Calculated properties

Within DFT-r2SCAN, Mg4RhIrGe2 (space group P-6m2) is found to have a real part of the dielectric constant at a wavelength of 633 nm of 2.0 and an imaginary part of the dielectric function at 633 nm of 16. CoNiZn2 (space group I4/mmm) was studied in DFT-r2SCAN, where its real part of the dielectric constant at a wavelength of 633 nm equals -8.2 and its imaginary part of the dielectric function at 633 nm equals 19. Within r2SCAN+rVV10, BaPdBr5 (space group C2/c, no. 15) is found to have a real part of the dielectric constant at a wavelength of 633 nm of 6.9 and an imaginary part of the dielectric function at 633 nm of 3.3. IrZnSn (space group P4/nmm) was studied in DFT-r2SCAN, where its real part of the dielectric constant at a wavelength of 633 nm equals 11 and its imaginary part of the dielectric function at 633 nm equals 15. Within DFT-r2SCAN, Ba6In2N (space group Fm-3m, no. 225) is found to have a real part of the dielectric constant at a wavelength of 633 nm of 0.47 and an imaginary part of the dielectric function at 633 nm of 9.6. Within DFT-r2SCAN, Ag2Au (space group C2/m, no. 12) is found to have a real part of the dielectric constant at a wavelength of 633 nm of -16 and an imaginary part of the dielectric function at 633 nm of 3.8. LaPdCuGa2 (space group I-4m2, no. 119) was studied in DFT-r2SCAN, where its real part of the dielectric constant at a wavelength of 633 nm equals -5.4 and its imaginary part of the dielectric function at 633 nm equals 11. Zr3NbBi (space group C2/m, no. 12) was studied in DFT-r2SCAN, where its real part of the dielectric constant at a wavelength of 633 nm equals 2.7 and its imaginary part of the dielectric function at 633 nm equals 25. Within DFT-r2SCAN, Ti6BN3 (space group P21/m, no. 11) is found to have a real part of the dielectric constant at a wavelength of 633 nm of 2.5 and an imaginary part of the dielectric function at 633 nm of 18. Ba2Ga2Ge (space group C2/m, no. 12) was studied in DFT-r2SCAN, where its real part of the dielectric constant at a wavelength of 633 nm equals 5.2 and its imaginary part of the dielectric function at 633 nm equals 15. Within DFT-r2SCAN, SmIr3B2 (space group P6/mmm, no. 191) is found to have a real part of the dielectric constant at a wavelength of 633 nm of 9.7 and an imaginary part of the dielectric function at 633 nm of 21. TiNbMn2 (space group P4/mmm, no. 123) was studied in DFT-r2SCAN, where its real part of the dielectric constant at a wavelength of 633 nm equals 17 and its imaginary part of the dielectric function at 633 nm equals 29. Within DFT-r2SCAN, Mg3Ag3Ga2 (space group P-62m, no. 189) is found to have a real part of the dielectric constant at a wavelength of 633 nm of -13 and an imaginary part of the dielectric function at 633 nm of 23. Ru3Pt5 (space group P4/mmm) was studied in DFT-r2SCAN, where its real part of the dielectric constant at a wavelength of 633 nm equals -25 and its imaginary part of the dielectric function at 633 nm equals 31. TmAgGe (space group P-62m, no. 189) was studied in DFT-r2SCAN, where its real part of the dielectric constant at a wavelength of 633 nm equals 7.8 and its imaginary part of the dielectric function at 633 nm equals 19. NdAg2Si2 (space group I4/mmm, no. 139) was studied in DFT-r2SCAN, where its real part of the dielectric constant at a wavelength of 633 nm equals 1.1 and its imaginary part of the dielectric function at 633 nm equals 15.